Compound & Space group & Case & Theory & Remark & Result \\
\hline
NbRbAsO$_{5}$Cl & P4/nmm, #129 & substitutional Mo on the Nb site (MoNb), substituted fraction x = 1/4 & DFT (r2SCAN) & - & M$_{tot}$ per cell 1 μB; maximum spin magnetic moment on a single atom 0.496 μB \\
wurtz-stannite ZnCu$_{2}$SiS$_{4}$ & - & substitutional Ta on the Cu site (TaCu), 12.5% Ta doping & TM & doubtful: the moment doesn't fit the electron count, so bands are partly filled on this k-mesh & M$_{tot}$ per cell 1.778 μB; maximum spin magnetic moment on a single atom 0.797 μB \\
Sr2CaWN4 & Pmn21 & neutral N vacancy (site 1 of 3), 32-atom cell & r2SCAN+rVV10 & - & M$_{tot}$ per cell 1 μB \\
Na$_{2}$CdTiO$_{4}$ (sodium cadmium titanium oxide) & I$\bar{4}$, #82 & substitutional P on the O site (PO), substituted fraction x = 1/16 & DFT (r2SCAN) & - & M$_{tot}$ per cell 1 μB; maximum spin magnetic moment on a single atom 0.487 μB \\
B$_{2}$S$_{2}$O$_{9}$ & - & neutral B vacancy (VB) in a sheet, periodic cell with 52 atoms & DFT (r2SCAN) & - & M$_{tot}$ per cell 3 μB; maximum spin magnetic moment on a single atom 0.922 μB \\
VO3 & C2/m & F substituting for O (site 4 of 6), 1 in 24 & rVV10 & - & M$_{tot}$ per cell 4.936 μB; maximum spin magnetic moment on a single atom 0.624 μB \\
Ba$_{2}$LaFeO$_{6}$ (barium lanthanum iron oxide) & Fm$\bar{3}$m, #225 & substitutional Sc on the La site (ScLa), substituted fraction x = 1/4 & vdW-DF2 & - & M$_{tot}$ per cell 12 μB; maximum spin magnetic moment on a single atom 2.381 μB \\
ZnSr$_{2}$TeO$_{6}$ & C2/m, #12 & substitutional Ag on the Zn site (AgZn), substituted fraction x = 1/4 & LMBJ & - & M$_{tot}$ per cell 1 μB; maximum spin magnetic moment on a single atom 0.563 μB \\
Li$_{3}$TaO$_{4}$ (lithium tantalum oxide) & I$\bar{4}$3m, #217 & substitutional Mg on the Li site (MgLi), substituted fraction x = 1/12 & TASK & - & M$_{tot}$ per cell 1 μB; maximum spin magnetic moment on a single atom 0.380 μB \\
pyrite-type PtN$_{2}$ & - & substitutional Mn on the Pt site (MnPt), 25% Mn doping & LDA (VWN) & - & M$_{tot}$ per cell 3 μB; maximum spin magnetic moment on a single atom 2.844 μB \\
Nb4Pt5Sn5 & I-4 & neutral Sn vacancy (4-fold site), 28-atom cell & r2SCAN+D3(BJ) & doubtful: the moment doesn't fit the electron count, so bands are partly filled on this k-mesh & M$_{tot}$ per cell 1.108 μB; maximum spin magnetic moment on a single atom 0.156 μB \\
MnCd$_{2}$SbO$_{6}$ & C2/m, #12 & substitutional Zn on the Cd site (ZnCd), substituted fraction x = 1/8 & r2SCAN+rVV10 & not the ground state & M$_{tot}$ per cell 16 μB; maximum spin magnetic moment on a single atom 3.452 μB \\
Ge & P-3m1 & V substituting for Ge, 1 in 36 & DFT (r2SCAN) & doubtful: the moment doesn't fit the electron count, so bands are partly filled on this k-mesh & M$_{tot}$ per cell 2.5 μB; maximum spin magnetic moment on a single atom 2.082 μB \\
Al$_{7}$GaP$_{4}$As$_{4}$ & P1, #1 & neutral P vacancy (VP) (site 1 of 4), periodic cell with 32 atoms & DFT-PBEsol & doubtful & M$_{tot}$ per cell 0.333 μB; maximum spin magnetic moment on a single atom 0.032 μB \\
ZnO (zinc oxide) & F$\bar{4}$3m, #216 & substitutional Pd on the Zn site (PdZn), substituted fraction x = 1/16 & hybrid DFT (HSE06) & - & M$_{tot}$ per cell 2 μB; maximum spin magnetic moment on a single atom 1.305 μB \\
ZnSnSb2 & I-42d & Nb substituting for Sn, 1 in 8 & r2SCAN+D3(BJ) & - & M$_{tot}$ per cell 1 μB; maximum spin magnetic moment on a single atom 0.849 μB \\
Ca$_{3}$WO$_{6}$ (calcium tungsten oxide) & R$\bar{3}$, #148 & substitutional vanadium on the W site (site 1 of 2), substituted fraction x = 1/4 & SCAN+rVV10 & - & M$_{tot}$ per cell 1 μB; maximum spin magnetic moment on a single atom 0.139 μB \\
AlGa$_{3}$N$_{2}$P$_{2}$ & Amm2, #38 & substitutional Pb on the Al site (PbAl), substituted fraction x = 1/4 & DFT (r2SCAN) & - & M$_{tot}$ per cell 0.926 μB; maximum spin magnetic moment on a single atom 0.190 μB \\
Rb$_{2}$K$_{2}$CdP$_{2}$ (rubidium potassium cadmium phosphide) & R$\bar{3}$m, #166 & substitutional Sr on the Rb site (SrRb), substituted fraction x = 1/8 & r2SCAN+D3(BJ) & doubtful: the moment doesn't fit the electron count, so bands are partly filled on this k-mesh & M$_{tot}$ per cell 0.750 μB; maximum spin magnetic moment on a single atom 0.055 μB \\
Ga$_{3}$In$_{3}$P$_{4}$As$_{2}$ & Pmm2, #25 & neutral In vacancy (VIn) (next to 4 P), periodic cell with 24 atoms & DFT (LDA) & doubtful: the moment doesn't fit the electron count, so bands are partly filled on this k-mesh & M$_{tot}$ per cell 1.158 μB; maximum spin magnetic moment on a single atom 0.261 μB \\
2H-ScCuO2 & P63/mmc & Au substituting for Sc, 1 in 8 & DFT (r2SCAN) & - & M$_{tot}$ per cell 2 μB; maximum spin magnetic moment on a single atom 0.753 μB \\
KNaPb$_{2}$Br$_{6}$ (potassium sodium lead bromide) & R3, #146 & substitutional Sb on the Pb site (SbPb) (site 1 of 2), substituted fraction x = 1/6 & SOGGA & doubtful: the moment doesn't fit the electron count, so bands are partly filled on this k-mesh & M$_{tot}$ per cell 0.780 μB; maximum spin magnetic moment on a single atom 0.193 μB \\
B$_{4}$PAsSb$_{2}$ & I$\bar{4}$2m, #121 & neutral B vacancy (VB), periodic cell with 32 atoms & mBJ & doubtful: the moment doesn't fit the electron count, so bands are partly filled on this k-mesh & M$_{tot}$ per cell 0.778 μB; maximum spin magnetic moment on a single atom 0.095 μB \\
K3ScCl6 & R-3 & Pb substituting for Sc, 1 in 4 & TM & - & M$_{tot}$ per cell 1 μB; maximum spin magnetic moment on a single atom 0.247 μB \\